Calculated properties

hydrogen transfer from adsorbed Ta(CH3O)(NH) to the N-terminated ε-TaN(10-11) surface to form adsorbed Ta(CH3O)N by rev-vdW-DF2 (remark: this method missed its lab check) → ETS − EIS, with the adsorbed reactant as initial state 0.72 eV
4H-SiC (space group P6₃mc) in which B replaces 2.08% of the Si atoms (1.0×10²¹ cm⁻³), periodic neutral impurity centers of 3m symmetry, hexagonal site with a first shell of 4 C, pristine r2SCAN lattice vectors, non-SOC calculation by HSE06 on r²SCAN geometries (remark: not checked against measurements; another form is close in energy, and other methods may prefer it) → change in VBM energy due to doping, with the host atom cores as reference 0.173 eV, VBM spectral weight 96 %, B character at the top of the valence band 1.2 %, change in CBM energy due to doping, with the host atom cores as reference 0.091 eV, spectral weight PKm(k) of the conduction band edge state 99 %, B character of the CBM 0.1 %
amorphous InGaZnO4 of low density (5.24 g/cm³), Zn atom (bonded to 4 O at 1.92 to 2.09 Å), defect-free, quenched sample 4 by r²SCAN with semicore states (remark: such values missed their lab check; a learned potential made the glass) → nuclear quadrupole coupling constant C_Q of ⁶⁷Zn 20.9 MHz
gaseous SbS, name: antimony monosulfide by ωB97M-V//ωB97X-D3(BJ) → Sb 5p weight in the excess-electron MO of the relaxed anion 67 %, S 3p weight in the excess-electron MO of the relaxed anion 31 %, root-mean-square orbital radius r_rms of the excess electron (relaxed anion) 2.1 Å
low-cristobalite SiO2(101) (single-silanol coverage: 4.9 nm⁻²), band of the bend of OH bonded to Hf and Si (one mode per cell) at the reacting site after the step O-HfCl3* + H2S → O-HfCl2(SH)* + HCl (earlier: HfCl4 binds at O-H and loses Cl as HCl), simulation cell of 1.6 nm² by r²SCAN+rVV10 (remark: not checked against measurements; the product may have lower forms) → IR intensity per cell with the field normal to the surface 130 km/mol
β-Si3N4(0001) with 6.0 NH2/nm² and 6.0 NH/nm², band of the Mo-N stretch of N bonded to Mo and Si (mixed with the twist of NH2 bonded to two Si; one mode per cell) at the reacting site before the step N-MoCl4* + NH3 → N-MoCl3(NH2)* + HCl (earlier: MoCl5 binds at N-H and loses Cl as HCl; one surface proton had also moved), simulation cell of 1.5 nm² by r²SCAN+rVV10 (remark: such values missed their lab check in r2SCAN+rVV10) → ν̃_harm 1090 cm^-1
180° domain wall on (010) in ferroelectric orthorhombic Pca2_1 Hf0.5Zr0.5O2 with Sr substituted for Hf at the wall, defect in charge state -2 at (0, 0, 0) of the nonpolar parent phase's cell, one per 53 Å² of wall, cations ordered in alternate (001) layers, tetragonal pattern conserved, polar layers in registry by r²SCAN+rVV10 → shortest bond length of Sr at its most favourable position at the domain wall 2.32 Å, net atomic charge of Sr from Bader analysis, most stable site at the DW 1.58 e, minimum Sr bond length in the lower-energy domain 2.27 Å, Bader charge on Sr in the energetically favored domain 1.58 e
(2×2)-O_fcc/Ir(111) at θ_O = 0.25, surface Ir atom (bonded to O and 9 Ir, and to N of the adsorbate; 1.1 Å below the adsorbate-free surface's top heavy atom) beside intact adsorbed aniline, adsorbate coverage of 0.98 per nm² by RPBE ΔSCF on r²SCAN+rVV10 geometries (remark: its lab check passed, but had no case like this; a bond of the surface opens) → Ir 4f7/2 XPS peak position on a Fermi-referenced binding-energy scale calibrated with one measured line 60.91 eV, XPS chemical shift of Ir 4f7/2 from the substrate component 0.11 eV
wurtzite-type AlN with indium substituted on 16.7% of the cation sites, (0001) film, +3% biaxial strain, one Al40In8N48 SQS by r2SCAN meta-GGA (remark: the same calculation in r2SCAN+rVV10 missed its lab check) → electromechanical coupling coefficient k_t² 11.9 %
Ru(PF3) + H⁻ channel of DEA to gaseous RuH(PF3) by r²SCAN-D4//ωB97X-D3(BJ) (remark: not checked against measurements) → thermodynamic energy threshold E_thr at 0 K 2.18 eV
amine-functionalized monoclinic HfO2(001) bearing 3.8 bridging NH2 and 3.8 bridging OH groups per square nanometer, reaction aniline → NHPh* + H* (by N-H scission), supercell area of 1.06 nm² by HSE06-D3(BJ)//r²SCAN+rVV10 (remark: not checked against measurements; the slab has a lower form) → reaction energy with the products still adsorbed, referenced to the separated reactants -0.53 eV
Σ9 (771)/(-5-57)[1-10] asymmetric tilt grain boundary in diamond-cubic Ge by r2SCAN meta-GGA (remark: a lower structure may exist) → largest interstitial site radius, taken to the nearest atomic centre rather than the atom's surface 2.96 Å
zirconium nitride (space group #225), V_N–Cl complex, Cl with 6 Zr and 12 N neighbors, including N vacancy formation, chemical potentials from gaseous Cl2 for Cl and the pure element for N by r²SCAN+rVV10 on rescaled r²SCAN geometries (remark: not checked against measurements) → solution energy without ZPE correction 4.25 eV, impurity solution energy after r2SCAN zero-point correction 4.30 eV
bare (110)-oriented molybdenum surface, Si atom (in SiH3; bonded to 3 H, and to 3 Mo of the surface) of the adsorbed product of the step SiH4 → SiH3* + H*, adsorbate coverage of 0.89 per nm² by RPBE ΔSCF on r²SCAN+rVV10 geometries (remark: its lab check passed, but had no case like this; the product may have lower forms) → Si 2p3/2 XPS peak position on a Fermi-referenced binding-energy scale calibrated with one measured line 99.74 eV
gaseous CHF=CH, name: 2-fluorovinyl radical by r²SCAN-D4//ωB97X-D3(BJ) (remark: this method's mean absolute error is over its lab check's limit) → adiabatic electron affinity Eea 1.38 eV
gaseous SiF(NMe2), name: (dimethylamido)fluorosilicon by r²SCAN-D4//ωB97X-D3(BJ) (remark: not checked against measurements) → vertical ionization energy 9.03 eV, adiabatic ionization energy 8.61 eV
molybdenum oxytrichloride (space group #14) by RPBE//rev-vdW-DF2 (remark: not checked against measurements; has imaginary modes; open d shells are described poorly without a U) → Gibbs free energy of formation at 200 °C in the harmonic approximation, from solid Mo, O2 gas at 1 bar and Cl2 gas at 1 bar -0.797 eV per atom, Gibbs free energy of formation at 300 °C in the harmonic approximation, from solid Mo, O2 gas at 1 bar and Cl2 gas at 1 bar -0.736 eV per atom, Gibbs free energy of formation at 400 °C in the harmonic approximation, from solid Mo, O2 gas at 1 bar and Cl2 gas at 1 bar -0.677 eV per atom
ruthenium (space group #225), Sn_Ru at the ISF on the (111) plane by PBEsol on rescaled r²SCAN geometries (VASP) (remark: not checked against measurements; the reference site may not be converged) → segregation energy at the site closest to the fault plane (negative = bound) 0.752 eV, E_seg at the most stable site near the fault, negative for binding -0.075 eV
the gas-phase reaction SiH3(OMe) → SiH2 + MeOH by transition-state theory on PBE0-D3(BJ) (remark: not checked against measurements; the saddle lies below the separated products) → log10 of the first-order rate coefficient at the high-pressure limit, in s⁻¹, at 200 °C -20.3, log10 of the first-order rate coefficient at the high-pressure limit, in s⁻¹, at 300 °C -14.4, log10 of the first-order rate coefficient at the high-pressure limit, in s⁻¹, at 400 °C -10.2
reaction NH* + O* → OH* + N* on Ru/Si-terminated CsCl-type RuSi(110) by RPBE//rev-vdW-DF2 (remark: not checked against measurements) → ΔE of reaction with adsorbates at infinite separation 0.35 eV
polar orthorhombic (Pca21) HfO2 with Be on 3.12% of the cation sites and compensating vacancies on 1.56% of the O sites, (001) film at -2% biaxial strain, one quasi-random Hf31BeO63 cell by r²SCAN+rVV10 → cell volume normalized per cation site 32.24 Å3, ⟨δ_polar⟩ of the anions from fluorite sites 0.278 Å, (σxx + σyy)/2 with z along the plane normal, tensile positive -9.9 GPa
3 ML film of WSe2 with layer sequence (AbA)(BcB)(CaC), atomic planes listed from the bottom, A/B/C for anions and a/b/c for cations by rev-vdW-DF2 (remark: not checked against measurements) → valence band maximum with respect to the top-surface vacuum level -5.185 eV, CBM energy referenced to the top-surface vacuum level -4.017 eV
silicon, Mo interstitial, charge 0, atom: Si with 4 Si at 2.33 to 2.40 Å and 1 Mo at 2.43 Å, 2.4 Å from the defect by HSE06 ΔSCF on r²SCAN geometries (remark: such values missed their lab check; one k-point can split like atoms by about 0.3 eV; the frozen core may make Si's shifts 10 to 20% too large) → Si 2p core-electron binding energy shift (ΔCEBE) relative to the pristine lattice 0.30 eV
gaseous Si(nPr)(OMe)2, name: dimethoxo(propyl)silicon by ωB97X-D3(BJ) → distance from central Si to ligand C 1.880 Å, minimum center–ligand bond length r(Si–O) 1.645 Å, maximum Si–O distance (central atom to ligand) 1.658 Å, minimum C-Si-O angle 106 °, largest C–Si–O bond angle 111 °, θ(O–Si–O) 106 °